Computed values

## beta-Ga2O3 (C2/m), Zn on Ga's site next to Zn on Ga's site, charge -1, spin 1/2, on the Ga site with 4 O at a mean 1.84 Å and the Ga site with 4 O at a mean 1.84 Å, about Cs symmetry, nucleus: Ga with 6 O at 1.93 to 2.08 Å, 1.97 Å from the atom with the most spin
DD-PBE0 on HSE06 geometries results
quadrupole coupling eQVzz/h of ⁶⁹Ga: 11.3 MHz
net spin on the atom (in its Voronoi cell): -0.006 electrons

## reaction Al(N(CH3)2)(dmap)* → Al(N(CH3)2)* + dmap* on Al/Cu-terminated θ-CuAl2(101), dmap: 1-dimethylamino-2-propoxide
harmonic transition-state theory on optB88-vdW//rev-vdW-DF2 results
remark: the same calculation in rev-vdW-DF2 missed its lab check on barriers; DFT didn't follow the whole path
log10 of the forward rate constant in s⁻¹ (200 °C): -0.6
log10 of the forward rate constant in s⁻¹ (300 °C): 2.0
log10 of the forward rate constant in s⁻¹ (400 °C): 3.9
log10 of the backward rate constant in s⁻¹ (300 °C, per site at unit coverages): 5.6

## α-Al2O3 (R-3c), interstitial Ta (Ta_i), charge -1, spin 1, about C1 symmetry, nucleus: O with 4 Al at 1.82 to 2.14 Å, 3.23 Å from the atom with the most spin
PBEsol on HSE06 geometries results
remark: this charge is never the stable one; the ground state is unsure
isotropic ¹⁷O hyperfine coupling a: -22.4 MHz
axial ¹⁷O hyperfine coupling b (A∥ = a + 2b): -2.37 MHz
quadrupole coupling eQVzz/h of ¹⁷O: 2.29 MHz
net spin on the atom (in its Voronoi cell): 0.052 electrons

## amorphous SiBCN network in which 8% of the atoms are hydrogen (simulation cell Si28B24N54C8H10), reaction B-C + HBr → B-Br + H-C of one molecule with one B-C bond, lowest obtained in a survey of bonds of the same type
r2SCAN on r2SCAN+rVV10 geometries results
remark: the same calculation in r2SCAN+rVV10 missed its lab check on reaction energies; the glass is a bond-switching model; this glass's gap and easiest reactions may be those of defects
reaction energy (from the free gas and the empty glass, negative if favourable): -1.07 eV

## an O vacancy with added NH near the interface of Al2O3 on As-terminated In0.5Ga0.5As(001), 1.0 Å into the amorphous Al2O3 from interface 1, the upper As-terminated (001) face of In0.5Ga0.5As against Al2O3
HSE results
remark: one site in one model
net spin moment (charge state 0): 0.00 μB

## diamond (C), substitutional B impurity paired with a substitutional N impurity (B_C–N_C), charge -1, Cs symmetry, atom: the defect's B, with 1 N and 3 C as neighbours
PBEsol at r2SCAN's lattice results
single-atom (Einstein) wavenumber (stiffest axis, with all other atoms held): 1011 cm-1

## amorphous oxide of In and Zn in the atomic ratio 1:1, O atom (bonded to 1 In and 3 Zn at 1.93 to 2.15 Å), defect-free, melt-quenched sample 6
r²SCAN results
remark: such values missed their lab check; a learned potential made the glass
quadrupole coupling C_Q of ¹⁷O: 1.61 MHz
field-gradient asymmetry η: 0.80

## monoclinic Ga1 In1 O4 Zn1 (P2/m), Mg substitutional on Zn paired with a W substitutional on In (Mg_Zn–W_In), Ga and Zn ordered in rows, charge +2, spin 1/2, on the In site with 6 O at a mean 2.19 Å, about C1 symmetry, nucleus: O with 1 W at 2.01 Å, 1 Zn at 2.06 Å and 2 In at 2.22 to 2.24 Å, 2.01 Å from the atom with the most spin, the lower in isotropic coupling's size of 2 such
r2SCAN on HSE06 geometries results
remark: sensitive to the k-mesh; in a test radical the isotropic part was over 25% off the all-electron value
isotropic ¹⁷O hyperfine coupling a: -9.71 MHz
axial ¹⁷O hyperfine coupling b (A∥ = a + 2b): -4.52 MHz